optB88-vdW//rev-vdW-DF2 predicts that the elementary step CHC(O)CHCC(C)CC* + O* → CCC(C)CCHC(C)O* + OH* on Ru(10-11) (remark: the same calculation in rev-vdW-DF2 missed its lab check) has a barrier height from the separately adsorbed reactants of 1.72 eV.